Calculated properties

intermediate in the aqueous cleavage of the Si-Br bond of Si(SiH3)3-Br (a cluster model of silicon after a halogen's etch) by acid hydrolysis with H3O⁺, 2 further explicit waters, etchant at 1 mol/L, associative path; at this point: adduct / ωB97M-V/SMD//B3LYP-D4 / Si-Br Wiberg bond order (bond to the leaving group): 0.52 / intrinsic atomic orbital charge on the central Si: 0.21 e / intrinsic atomic orbital charge on the leaving Br: -0.47 e / Si-O Wiberg bond order (new bond): 0.24
the intermediate in the aqueous cleavage of the Si-Br bond of Si(SiH3)3-Br (a cluster model of silicon after a halogen's etch) by water, 6 further explicit waters, in pure water, associative path; at this point: adduct / ωB97M-V/SMD//B3LYP-D4 / Si-Br Wiberg bond order (bond to the leaving group): 0.25 / intrinsic atomic orbital charge on the central Si: 0.35 e / intrinsic atomic orbital charge on the leaving Br: -0.69 e / Si-O Wiberg bond order (new bond): 0.49